First-principles data

r2SCAN gives LiRuF<sub>6</sub> [R-3] (at a temperature of 300 K) a phonon frequency at which cumulative κ<sub>lat</sub> reaches 50% of the total of 54 1/cm and a phonon frequency at which cumulative κ<sub>lat</sub> reaches 90% of the total of 208 1/cm.